rev-vdW-DF2 gives HCOO adsorbed on Mo(110) precovered with 1.7 C6H6 per nm² (1.75 nm² cell) a shortest adsorbate-to-substrate O–Mo bond distance of 2.17 Å, a shortest adsorbate-to-substrate C–Mo bond distance of 2.25 Å, an O–C bond distance in the adsorbate of 1.37 Å and a C–H bond distance in the adsorbate of 1.10 Å.